Computed values

r2SCAN predicts that monoclinic Ni3RhCu [P21/m] has an average Bader volume of Ni of 10.8 Å^3, an average Bader volume of Rh of 14.3 Å^3 and an average Bader volume of Cu of 10.9 Å^3.